* α-alumina (space group R$\bar{3}$c, No. 167), Ca replacing Al (Ca$_\text{Al}$), charge 0, spin 1/2, about C1 symmetry, nucleus: Al with 6 O at 1.80 to 2.03 Å, 1.96 Å from the atom with the most spin: DD-PBE0 on HSE06 geometries aluminum-27 nuclear quadrupole coupling eQV_zz/h 5.11 MHz, local spin population from Voronoi analysis -0.008 electrons
* AlN (aluminum nitride), Ca replacing Al next to Mg replacing Al (Ca$_\text{Al}$–Mg$_\text{Al}$), charge 0, spin 1, about Cs symmetry, nucleus: Al with 4 N at 1.86 to 1.94 Å, 1.94 Å from the atom with the most spin: DD-PBE0 on HSE06 geometries (remark: the ground state is unsure) aluminum-27 nuclear quadrupole coupling eQV_zz/h 8.94 MHz, local spin population from Voronoi analysis -0.001 electrons